Calculated properties

Within rev-vdW-DF2, SiF2 adsorbed on Si-terminated NbSi2(10-12) is found to have a nearest-neighbour Si_ads–Nb_surf distance of 2.50 angstrom, a shortest adsorbate-surface Si-Si bond length of 2.68 angstrom and a F–Si bond length in the adsorbate of 1.61 angstrom.